Computed values

gaseous Hf(NH2)4 | PBE0-D3(BJ) | dipole moment 0.01 D | HOMO energy -6.82 eV | theoretical HOMO-LUMO gap 6.36 eV | zero-point energy 256.9 kJ/mol | standard entropy at 298 K 409 J/(mol K) | harmonic wavenumber of the strongest infrared band 614 cm-1
gaseous Bi(NiPr2)3 | PBE0-D3(BJ) | dipole moment 1.29 D | HOMO energy -5.31 eV | theoretical HOMO-LUMO gap 4.97 eV | zero-point energy 1532.3 kJ/mol | standard entropy at 298 K 790 J/(mol K) | harmonic wavenumber of the strongest infrared band 3043 cm-1
gaseous Ta(NtBu)(NMe2)3, name: (tert-butylimido)tris(dimethylamido)tantalum | ωB97M-V without VV10//ωB97X-D3(BJ) | dipole moment 1.47 D
gaseous W(NtBu)2F2 | PBE0-D3(BJ) | dipole moment 2.99 D | HOMO energy -7.11 eV | theoretical HOMO-LUMO gap 6.05 eV | zero-point energy 677.8 kJ/mol | standard entropy at 298 K 550 J/(mol K) | harmonic wavenumber of the strongest infrared band 1308 cm-1
gaseous TiF4(CO) | PBE0-D3(BJ) | dipole moment 1.87 D | HOMO energy -11.46 eV | theoretical HOMO-LUMO gap 8.63 eV | zero-point energy 42.5 kJ/mol | standard entropy at 298 K 387 J/(mol K) | harmonic wavenumber of the strongest infrared band 790 cm-1
gaseous Ga(NH2)2, name: diamidogallium | ωB97M-V without VV10//ωB97X-D3(BJ) | dipole moment 0.02 D
Ti + Rh system (two neutral atoms in free space), lowest electronic state found, positive if the Rh end is positive | scalar-relativistic r2SCAN | dipole moment (1.2 Å apart) -2.98 D | dipole moment (1.3 Å apart) -1.45 D | dipole moment (1.4 Å apart) -1.82 D | dipole moment (1.5 Å apart) -1.94 D | dipole moment (1.6 Å apart) -1.88 D | dipole moment (1.8 Å apart) -1.78 D
gaseous SnCl3(NiPr2) | PBE0-D3(BJ) | dipole moment 3.77 D | HOMO energy -6.91 eV | theoretical HOMO-LUMO gap 4.73 eV | zero-point energy 521.0 kJ/mol | standard entropy at 298 K 542 J/(mol K) | harmonic wavenumber of the strongest infrared band 1222 cm-1
gaseous [GaH3]2 | PBE0-D3(BJ) | dipole moment 0.00 D | HOMO energy -8.70 eV | theoretical HOMO-LUMO gap 7.53 eV | zero-point energy 113.6 kJ/mol | standard entropy at 298 K 297 J/(mol K) | harmonic wavenumber of the strongest infrared band 1333 cm-1
gaseous Si(CH3)3(NHSiH2NHSiH2NHSi(CH3)3) | ωB97X-D3(BJ) | dipole moment 1.73 D
gaseous Ta(OMe)5 | PBE0-D3(BJ) | dipole moment 0.89 D | HOMO energy -7.66 eV | theoretical HOMO-LUMO gap 7.36 eV | zero-point energy 549.5 kJ/mol | standard entropy at 298 K 581 J/(mol K) | harmonic wavenumber of the strongest infrared band 1147 cm-1
gaseous CH3CCCCH | PBE0-D3(BJ) | dipole moment 1.38 D | HOMO energy -7.17 eV | theoretical HOMO-LUMO gap 6.68 eV | zero-point energy 173.4 kJ/mol | standard entropy at 298 K 293 J/(mol K)
Al + Tc system (two neutral atoms in free space), lowest electronic state found, positive if the Tc end is positive | scalar-relativistic r2SCAN | dipole moment (1.1 Å apart) 0.88 D | dipole moment (1.2 Å apart) 2.58 D | dipole moment (1.3 Å apart) 2.09 D | dipole moment (1.4 Å apart) 1.63 D | dipole moment (1.5 Å apart) -0.23 D | dipole moment (1.6 Å apart) 0.01 D
gaseous La(dmae)3, dmae: 2-dimethylaminoethoxo | PBE0-D3(BJ) | dipole moment 2.86 D | HOMO energy -6.05 eV | theoretical HOMO-LUMO gap 5.70 eV | zero-point energy 1131.5 kJ/mol | standard entropy at 298 K 700 J/(mol K) | harmonic wavenumber of the strongest infrared band 1159 cm-1
gaseous Ni(C12H28NP2SeTe)2 (C12H28NP2SeTe has SMILES CC(C)P(=[Se])(N=P([Te-])(C(C)C)C(C)C)C(C)C), from the crystal with space group P-1, 1 formula unit per primitive cell | rev-vdW-DF2 | dipole moment 0.00 D | lowest harmonic wavenumber 8 cm-1 | mean Ni-Se bond length 2.339 Å | mean Ni-Te bond length 2.513 Å
gaseous Sc(SH)3, name: tris(sulfanyl)scandium | ωB97M-V without VV10//ωB97X-D3(BJ) | dipole moment 0.01 D
gaseous CrO(OH)Cl3 | ωB97X-D3(BJ) | dipole moment 1.88 D
gaseous AlCl2(StBu), name: (tert-butanethiolato)dichloroaluminium | ωB97M-V without VV10//ωB97X-D3(BJ) | dipole moment 2.82 D
gaseous MoO(OSi(CH3)(OSiH3)2)Cl3 | ωB97X-D3(BJ) | dipole moment 4.22 D
gaseous SiF4(NMe3) | PBE0-D3(BJ) | dipole moment 6.05 D | HOMO energy -9.01 eV | theoretical HOMO-LUMO gap 8.57 eV | zero-point energy 360.3 kJ/mol | standard entropy at 298 K 402 J/(mol K) | harmonic wavenumber of the strongest infrared band 946 cm-1
C + Na system (two neutral atoms in free space), lowest electronic state found, positive if the Na end is positive | scalar-relativistic r2SCAN | dipole moment (0.07 Å apart) -0.62 D | dipole moment (0.1 Å apart) -1.04 D | dipole moment (0.125 Å apart) -1.33 D | dipole moment (0.15 Å apart) -1.56 D | dipole moment (0.2 Å apart) -1.84 D | dipole moment (0.25 Å apart) -2.72 D
Ca + Y system (two neutral atoms in free space), lowest electronic state found, positive if the Y end is positive | scalar-relativistic r2SCAN | dipole moment (0.6 Å apart) 1.44 D | dipole moment (0.7 Å apart) 1.32 D | dipole moment (0.8 Å apart) 1.35 D | dipole moment (0.9 Å apart) 1.29 D | dipole moment (1 Å apart) 0.72 D | dipole moment (1.1 Å apart) 0.08 D
gaseous ZnHPh, name: hydrido(phenyl)zinc | ωB97M-V without VV10//ωB97X-D3(BJ) | dipole moment 0.39 D
gaseous V(CF3)Cl3, name: trichloro(trifluoromethyl)vanadium | ωB97M-V without VV10//ωB97X-D3(BJ) | dipole moment 1.48 D
gaseous Ni(CO)3, name: tricarbonylnickel | ωB97M-V without VV10//ωB97X-D3(BJ) | dipole moment 0.00 D
gaseous LaCp2Br | PBE0-D3(BJ) | dipole moment 3.67 D | HOMO energy -6.78 eV | theoretical HOMO-LUMO gap 5.02 eV | zero-point energy 439.7 kJ/mol | standard entropy at 298 K 484 J/(mol K) | harmonic wavenumber of the strongest infrared band 793 cm-1
gaseous RuO3(OSi(CH3)(OSiH3)2)(OH) | ωB97X-D3(BJ) (remark: a species has a lower, rearranged form) | dipole moment 1.15 D
gaseous CdBr2, name: cadmium dibromide | ωB97M-V without VV10//ωB97X-D3(BJ) | dipole moment 0.00 D
gaseous [Bi(OtBu)3]2 | PBE0-D3(BJ) | dipole moment 0.01 D | HOMO energy -6.81 eV | theoretical HOMO-LUMO gap 6.11 eV | zero-point energy 1976.4 kJ/mol | standard entropy at 298 K 1069 J/(mol K) | harmonic wavenumber of the strongest infrared band 1212 cm-1
B + Tc system (two neutral atoms in free space), lowest electronic state found, positive if the Tc end is positive | scalar-relativistic r2SCAN | dipole moment (1.5 Å apart) 3.83 D
gaseous Ir(SiH3), name: (silyl)iridium | ωB97M-V without VV10//ωB97X-D3(BJ) | dipole moment 2.60 D
gaseous SnMe3(OSiMe3), name: trimethyl(trimethylsiloxo)tin | ωB97M-V without VV10//ωB97X-D3(BJ) | dipole moment 1.94 D